Computed values

[r2SCAN+U] Mg2NiO3 [P6_3/mmc], temperature: 300 (remark: without scattering by spins): lattice thermal conductivity along the most conductive direction at 300 K (BTE, r2SCAN+U) = 19.54 W/(m K), average lattice thermal conductivity of the isotopically pure crystal at 300 K (BTE, r2SCAN+U) = 18.20 W/(m K), κph,a (300 K, r2SCAN+U BTE) = 19.54 W/(m K), κ_lat,b (300 K, BTE, r²SCAN+U) = 19.54 W/(m K), c-axis lattice thermal conductivity at 300 K from the Boltzmann transport equation with r2SCAN+U = 11.38 W/(m K)